Calculated properties

crystal & symmetry & method & magnetic moment [μ_B/atom] \\
\hline
orthorhombic YAsSe & Cmce & DFT (r2SCAN) & 0.0 \\
monoclinic Ba₂SbO₂(AsO₄) & Cc & hybrid DFT (HSE06) & 0.0 \\
xenotime YPO4 & I41/amd & r²SCAN+rVV10 & 0.0 \\
ScVO4 & P2/c & DFT (r2SCAN) & 0.0 \\
LiCa4GaAs4 & P21 & DFT (r2SCAN) & 0.0 \\
CaZn2N2 & P-3m1 & DFT (r2SCAN) & 0.0 \\
monoclinic LiAlGe₅ & C2 & r²SCAN+rVV10 & 0.0 \\
monoclinic Mg₇Ti₉N₁₆ & P2/m & DFT (r2SCAN) & 0.0 \\